First-principles data

Q: What does ωB97M-V/SMD//B3LYP-D4 give for the cleavage of the Si–Si bond in the Si cluster model SiF3-SiH2F by aqueous OH⁻ (3 additional explicit water molecules, 1 M etchant, associative mechanism) (remark: this method missed its lab check; the change with temperature is unreliable)?
A: The activation free energy at 80 °C (largest rise from the reactants or any earlier minimum) is 76.9 kJ mol⁻¹ and the log10 of the reaction rate per bond in 1/s from the Eyring equation at 80 °C with 1 M etchant is 1.5.

Task: estimate the r²SCAN+rVV10 on r²SCAN geometries result for an isolated Ge atom dissolved interstitially in a-C:H (H atomic fraction 36%) (in charge state +1, E_F = (E_VBM + E_CBM)/2, averaged over the most favourable site per cell) (remark: not checked against measurements; the glass is a bond-switching model; charge or spin leaves the guest in some cells; the glass settled further in some cells).
Answer: solution energy relative to bulk Ge 3.33 eV and incorporation energy relative to an isolated Ge atom -0.73 eV

Q: What does rev-vdW-DF2 give for the reaction Ir(CH2CHCH2)3* → Ir(CH2CHCH2)2(CH2CHCH)* + H* on Ir(111) precovered with 7.4 O per nm² (1.61 nm² cell) (remark: this method missed its lab check on clean surfaces' barriers; the barrier may be too low, as DFT didn't follow the whole path; the clean surface was searched harder than the layer; it binds differently on the clean surface)?
A: The coverage-induced shift of the transition-state energy from its clean-surface value, both relative to the gas phase is 0.73 eV.

Q: What does RPBE//rev-vdW-DF2 give for Si2H6(ads) → SiH3SiH2(ads) + H(ads) on Ru(0001) at a Cl precoverage of 5.9 nm⁻² (supercell area of 1.02 nm²) (remark: not checked against measurements; an adsorbate has partly split; it may split as it lands)?
A: The surface reaction energy ΔE, each adsorbate in its own cell is -0.51 eV.

Task: estimate the rev-vdW-DF2//r²SCAN+rVV10 result for the etch step CF4(g) → CF3 (on 1 O) + F (on 1 Sn) (CF4 breaking its C-F bond) on bare rutile SnO2(110) slab (cell area 1.29 nm²) (remark: not checked against measurements; sensitive to the slab's thickness).
Answer: adsorption energy E_ads before reaction (negative = exothermic) -0.32 eV and product energy minus the sum of the isolated reactant energies -1.70 eV

Q: What does r²SCAN+rVV10//rev-vdW-DF2 give for the reaction CoCp(CO)2(g) + 5 HCOOH(g) → Co(s) + 12 CO(g) + 15/2 H2(g) (remark: this method missed its lab check, putting depositions too far uphill)?
A: The ΔE_rxn (electronic) is 14.36 eV, the free energy of reaction, ΔG_r, at 200 °C and a partial pressure of 1 bar for each gas is 3.27 eV, the free energy of reaction, ΔG_r, at 300 °C and a partial pressure of 1 bar for each gas is 1.40 eV and the free energy of reaction, ΔG_r, at 400 °C and a partial pressure of 1 bar for each gas is -0.48 eV.

Task: estimate the r2SCAN result for interstitial O near the orthorhombic Hf0.5Zr0.5O2(100)/amorphous SiO2 interface (0.4 Å into the orthorhombic Hf0.5Zr0.5O2 from interface 2, bonded to 1 Hf + 1 Si + 1 Zr at charge +2, bonded to 1 Hf + 1 Si + 1 Zr at charge -2, Fermi level at the VBM of orthorhombic Hf0.5Zr0.5O2, against O2 molecules) (remark: one site in one model; the defect moves or rebonds away from this site; not checked against measurements).
Answer: defect formation energy in charge state +1 -0.31 eV, defect formation energy in charge state 0 0.39 eV, defect formation energy in charge state -1 2.76 eV and defect formation energy in charge state -2 3.64 eV

Q: What does G0W0@ωB97X-D3(BJ)//ωB97X-D3(BJ) give for gaseous Ir(MeCp)(C2H4)2 (name: bis(ethylene)(methylcyclopentadienyl)iridium) (remark: not checked against measurements)?
A: The electron binding energy of occupied level 7, numbered downward from the highest with degenerate levels taken together is 10.5 eV, the electron binding energy of occupied level 8, numbered downward from the highest with degenerate levels taken together is 10.6 eV, the electron binding energy of occupied level 9, numbered downward from the highest with degenerate levels taken together is 11.8 eV, the electron binding energy of occupied level 10, numbered downward from the highest with degenerate levels taken together is 12.6 eV, the electron binding energy of occupied level 11, numbered downward from the highest with degenerate levels taken together is 12.8 eV and the electron binding energy of occupied level 12, numbered downward from the highest with degenerate levels taken together is 13.1 eV.

Q: What does PBEsol ΔSCF on r²SCAN+rVV10 geometries give for a surface Al atom (bonded to 3 N, and to Cl of the adsorbate; 1.7 Å below the adsorbate-free surface's top heavy atom; one of 3 alike) beside intact adsorbed SiCl4 on AlN(0001) with 0.75 F per top-layer Al atom (adsorbate coverage of 1.00 per nm²) (remark: its lab check passed, but had no case like this; the slab has an unscreened polarization field; the slab's own field lowers the top's lines by roughly 0.55 eV against the substrate's; its calibration, in a metal, may not carry over; at best metastable, as a reacted form is lower; a bond of the surface opens)?
A: The Al 2p3/2 BE (vs. E_vac of the adsorbate-free surface, one-point calibration to experiment) is 80.35 eV.

Task: estimate the rev-vdW-DF2 result for atomic I adsorbed on Co/Si-terminated CoSi(100) precovered with 1.9 (EtCp) per nm² (supercell area of 1.56 nm²).
Answer: sum of net atomic Bader charges over the adsorbate -0.41 e, Δφ on adsorption 0.28 eV and top harmonic vibrational frequency of the adsorbed species 112 cm^-1

Task: estimate the DD-r²SCAN result for P on Si's site next to interstitial O in beta-Si3N4 (P63/m) (net spin 0 μB at charge +1 and 1 μB at charge 0, in a metastable form at charge 0) (remark: the pair isn't bound at some charges).
Answer: total mass-weighted distortion ΔQ (+1/0) 2.01 amu^½ Å and maximum displacement of any atom between the q = +1 and q = 0 geometries 0.23 Å

Task: estimate the r2SCAN result for Cu3Sn (Pmmn, No. 59) (D0a, axes ordered b < c < a, [100] tension with all other stress components relaxed to zero).
Answer: lateral strain ε_lat parallel to [010] at 10.6% axial extension -2.4 %, lateral strain ε_lat parallel to [010] at 11.2% axial extension -2.4 % and lateral strain ε_lat parallel to [010] at 12.5% axial extension -2.3 %